| crystal | symmetry | case | theory | result |
|---|---|---|---|---|
| Mg3HgO4 | #44 | - | optPBE-vdW | atomic volume 13.0 Å^3/atom |
| Ti2PtSSe5 | #156 | at 4 GPa | DFT (r2SCAN) | calculated VBM–CBM gap 0.00 eV |
| Ti6PdSb2 | #189 | - | hybrid DFT (HSE06) | E_form -0.50 eV per atom |
| Na2BiOF5 | #107 | - | PBE0 | lowest optical phonon frequency at Γ (imaginary shown as negative) -95.88 1/cm |
| copper zinc tin selenide (Cu2ZnSnSe4) | #121 | -2.4% uniaxial strain along [110] | GAM | E_strain 3.088 meV per atom; σ (uniaxial, tension positive) -1.558 GPa |
| Mg4ZnO5 | #71 | -1% biaxial strain in the (010) plane | DFT (r2SCAN) | largest O–ligand distance in the first coordination shell 2.121 Å; strain perpendicular to the (010) plane 0.733 % |
| Cd9Li | #123 | - | r²SCAN+SOC | density of states within about 0.2 eV of the Fermi energy 0.322 states/eV per atom |
| Hf2AlSi2 | #71 | - | DFT (PBEsol) | bulk modulus 147 GPa |